{"compound": "GaB2NSb2", "space_group": "#156", "method": "SevenNet-0 (machine-learned potential)", "B_0 [GPa]": 73}
{"compound": "Pb3Sn2HgS6", "space_group": "#12", "method": "PET-MAD-S 1.6 (machine-learned potential)", "B_0 [GPa]": 29}
{"compound": "Ca2Pd3AgSn4", "space_group": "#115", "method": "MACE-MPA-0 (machine-learned potential)", "B_0 [GPa]": 66}
{"compound": "SrCr2O5", "space_group": "P21/m", "method": "r²SCAN", "B_0 [GPa]": 75}
{"compound": "MnRh2Ni6", "space_group": "C2/m", "method": "SevenNet-0 (machine-learned potential)", "B_0 [GPa]": 193}
{"compound": "CaCoGe", "space_group": "P4/nmm", "system": "at 6 GPa", "method": "r²SCAN", "B_0 [GPa]": 102}
{"compound": "Pb", "space_group": "#139", "experimental value": "Pb (Fm-3m): bulk modulus 45.8 GPa (293 K, typical value)", "method": "DFT-LDA", "B_0 [GPa]": 53}
{"compound": "Mg2InSbO6", "space_group": "#146", "method": "GGA-PBEsol", "B_0 [GPa]": 159}
{"compound": "TaNb2TiCo8", "space_group": "#156", "method": "GGA-PBEsol", "B_0 [GPa]": 246}
{"compound": "FeCo2Ni", "space_group": "I4/mmm", "method": "PET-OMat-S (machine-learned potential)", "B_0 [GPa]": 171}
{"compound": "Zr6N", "space_group": "#162", "method": "SevenNet-0 (machine-learned potential)", "B_0 [GPa]": 84}
{"compound": "Hf2NbGeO8", "space_group": "Cmmm", "method": "GGA-PBEsol", "B_0 [GPa]": 193}